Within r2SCAN, an As dangling bond (backed by one Al, one Ga and one In) with added H near the interface of Al2O3 on As-terminated In0.5Ga0.5As(001) (In0.5Ga0.5As side of interface 2 with Al2O3 (lower In0.5Ga0.5As(001) face, As-terminated), distance 0.8 Å) (remark: one site in one model; this method missed its lab check) is found to have a As-H bond length (charge state 0) of 1.521 Å, a harmonic As-H stretch wavenumber (charge state 0) of 2133 cm-1, an anharmonic As-H stretch wavenumber (charge state 0) of 2052 cm-1, a harmonic As-D stretch wavenumber (charge state 0) of 1519 cm-1 and an anharmonic As-D stretch wavenumber (charge state 0) of 1478 cm-1.